Simulation summary

| Compound | Case | Functional | Remark | Result |
|---|---|---|---|---|
| bare AlN(000-1)-2×2 surface with Al adatoms | neutral Sb atom on N's site, 1.00 nm² slab cell | rev-vdW-DF2//r²SCAN+rVV10 | r2SCAN+rVV10 missed its lab check; includes a rearrangement of the surface | segregation energy from the fifth atomic layer to the top atomic layer (a site that bears an adatom) (negative if favourable) -5.84 eV; segregation energy from the fifth atomic layer to the top atomic layer (a threefold site) (negative if favourable) -5.30 eV; segregation energy from the fifth atomic layer to the third atomic layer (negative if favourable) -2.63 eV |
| clean GaAs(111)B-(2×2) surface | neutral Te atom on As's site, 1.66 nm² slab cell | r²SCAN+rVV10 | this method missed its lab check; the dopant has lost some of that site's bonds | segregation energy from the fifth atomic layer to the top atomic layer (a site that bears an adatom) (negative if favourable) -0.75 eV |